When unstrained TiO2 (anatase, I41/amd) is measured, the hole mass is 0.8 m_e. When anatase (titanium(IV) oxide) (-1.5% (100) biaxial strain) is calculated with r2SCAN meta-GGA, the hole mass (harmonic mean over directions) is 1.439 m_e, the energy relative to the unstrained cell is 5.265 meV/atom and the mean in-plane stress, positive in tension is -5.127 GPa.
When K2PtCl4 (space group P4/mmm) is calculated with optB88-vdW (remark: doubtful), the hole mass (harmonic mean over directions) is 2.033 m_e.
We ran DFT (PBEsol) on triclinic Ge₂S₂SeSn₂Te (space group P1) and found that its hole mass (harmonic mean over directions) is 0.827 m_e and its energy relative to the Pm order with 67% unlike pairs is -0.016 meV/atom.
We ran r2SCAN meta-GGA on tetragonal strontium aluminum tantalate (Sr₂AlTaO₆) (space group P4/mmm) ((110)-plane biaxial strain: +1.5%, cell clamped out of plane) (remark: doubtful) and found that its hole mass (harmonic mean over directions) is 1.292 m_e.